When K₃RbS₂ [No. 224] is calculated with r²SCAN, the ρ_calc is 2.09 g/cm3, the decomposition energy ΔE_d (compound minus competing phases) is 13 meV atom⁻¹ and the cohesive energy is 2.78 eV per atom.

When Zr3Ni2Be4 [C2/m] is calculated with r²SCAN, the ρ_calc is 5.75 g/cm3, the decomposition energy ΔE_d (compound minus competing phases) is 77 meV atom⁻¹, the cohesive energy is 4.88 eV per atom and the density of states at the Fermi level is 0.67 per eV per atom.

When Bi₆NaSr [No. 225] is calculated with r²SCAN+rVV10, the ρ_calc is 9.24 g/cm3, the decomposition energy ΔE_d (compound minus competing phases) is 57 meV atom⁻¹, the cohesive energy is 2.61 eV per atom and the density of states at the Fermi level is 0.52 per eV per atom.

When NaO2 [P21/c] is calculated with GGA-PBE, the ρ_calc is 2.16 g/cm3, the decomposition energy ΔE_d (compound minus competing phases) is 13 meV atom⁻¹, the cohesive energy is 3.22 eV per atom and the density of states at the Fermi level is 0.64 per eV per atom. Experiment gives NaO2 (Fm-3m) a density of 2.21 g/cm³.

We ran r²SCAN on Na2CuAs [Cmcm] and found that its ρ_calc is 3.70 g/cm3, its decomposition energy ΔE_d (compound minus competing phases) is -30 meV atom⁻¹ and its cohesive energy is 2.70 eV per atom.

We ran r²SCAN on Fe₂NiSi₃Ti [No. 12] and found that its ρ_calc is 5.77 g/cm3, its cohesive energy is 4.94 eV per atom and its density of states at the Fermi level is 0.359 per eV per atom.

When K₂Se₂Sn [No. 62] is calculated with r²SCAN, the ρ_calc is 3.41 g/cm3, the decomposition energy ΔE_d (compound minus competing phases) is 29 meV atom⁻¹ and the cohesive energy is 3.08 eV per atom.

When N₂NaW [No. 122] (nonmagnetic calculation) is calculated with r²SCAN, the ρ_calc is 6.37 g/cm3, the cohesive energy is 5.15 eV per atom and the density of states at the Fermi level is 0.33 per eV per atom.